Calculations on NiCuAl2 [P4/mmm] (+3% uniaxial strain along [001]) with GGA-PBE (remark: doubtful) yield an energy relative to the unstrained cell of 1.680 meV/atom and a uniaxial stress, positive in tension of 1.832 GPa.
Calculations on Ta2Nb3C2N3 [Amm2] with LAK yield a volume of 11.5 Å³ per atom.